Simulation summary

ordered NaIn₀.₅Ga₀.₅Te₂ (space group Amm2, No. 38) by r²SCAN (remark: doubtful) → harmonic mean of the directional hole effective masses 1.030 m_0
CSe₂ (space group P4₂/mnm, No. 136), [110], [001] shear strain component = +2.25% by rev-vdW-DF2 (remark: doubtful) → harmonic mean of the directional hole effective masses 0.945 m_0
C₁₂H₁₂N₂S₂ (space group P1̄, No. 2), at a pressure of 3 GPa by r2SCAN+rVV10 → harmonic mean of the directional hole effective masses 1.511 m_0
As₄BGaK₆ (space group C2, No. 5) by r²SCAN → harmonic mean of the directional hole effective masses 1.264 m_0
B₃Ba₂N₆NaSr₂ (space group Fmmm, No. 69) by r²SCAN → harmonic mean of the directional hole effective masses 0.808 m_0
defect chalcopyrite Al₂CdTe₄ by r²SCAN → harmonic mean of the directional hole effective masses 0.392 m_0
BaO₁₂Sc₂Se₄ (space group P1̄, No. 2) by r²SCAN → harmonic mean of the directional hole effective masses 1.770 m_0
I₂La₂Pb (space group R3̄m, No. 166), (001) in-plane biaxial strain of -0.5% by PBEsol+D3(BJ) (remark: doubtful: the gap is so narrow that the bands may be inverted) → harmonic mean of the directional hole effective masses 0.579 m_0
PdSe₃Sn (space group C2/m, No. 12) by r2SCAN+rVV10 → harmonic mean of the directional hole effective masses 1.066 m_0
Mg2Ti2Ir2InAl (space group P-4m2), -0.5% biaxial strain in the (001) plane by r²SCAN → harmonic mean of the directional hole effective masses 0.664 m_0, median optical excitation energy 2.672 eV, E_strained − E_unstrained 0.376 meV atom⁻¹, ⟨σ_∥⟩ (tension positive) -0.689 GPa
ordered Cd₀.₈Zn₀.₂S (space group I4̄m2, No. 119) by LDA → harmonic mean of the directional hole effective masses 0.270 m_0
Pb2CdSnTe4 (space group R3m) by TASK → harmonic mean of the directional hole effective masses 0.281 m_0
AgC₂Rb (space group P4₂/mmc, No. 131), in the unit cell of CsAgC₂ by mBJ (remark: doubtful) → harmonic mean of the directional hole effective masses 3.073 m_0
ScInO3 (space group Pmn21), on the lattice of YScO3 by HSE (remark: doubtful) → harmonic mean of the directional hole effective masses 1.964 m_0
ordered In₀.₄Al₀.₆As₀.₈Sb₀.₂ (space group I4̄m2, No. 119) by GGA-PBEsol → harmonic mean of the directional hole effective masses 0.122 m_0
C₈H₁₀ (space group P2₁/c, No. 14), at a pressure of 1 GPa by rVV10 (remark: doubtful) → harmonic mean of the directional hole effective masses 4.264 m_0